Simulation summary

compound, system, theory, remark, isotropic ²⁵Mg hyperfine coupling a [MHz], axial ²⁵Mg hyperfine coupling b (A∥ = a + 2b) [MHz]
MgO, "complex formed by a lithium atom occupying a magnesium lattice site and a nitrogen atom occupying an oxygen lattice site, charge +3, spin 1/2, about Cs symmetry, nucleus: Mg with 6 O at 2.03 to 2.42 Å, 3.23 Å from the atom with the most spin, mean of 2 alike", DD-PBE0 on HSE06 geometries, the isotropic part lacks core polarization, -0.25, -0.16